Calculated properties

We ran r2SCAN+rVV10 on rubidium gadolinium chloride (Rb$_{3}$GdCl$_{6}$) in R$\bar{3}$c, No. 167 and found that its E$_{f}$ is -2.48 eV atom⁻¹.

When ThLa$_{2}$O$_{4}$Cl$_{2}$ in I4/mmm, No. 139 is calculated with DFT (r2SCAN), the shear modulus G is 50 GPa and the elastic modulus (E) is 127 GPa.

When tin iridium selenide (SnIr$_{2}$Se$_{5}$) in P2/m, No. 10 is calculated with r2SCAN+rVV10, the E$_{f}$ is -0.46 eV atom⁻¹.

We ran DFT (r2SCAN) on lithium manganese germanide (LiMn$_{8}$Ge$_{3}$) in I$\bar{4}$m2, No. 119 and found that its magnetization M is 0.39 μ_B/atom.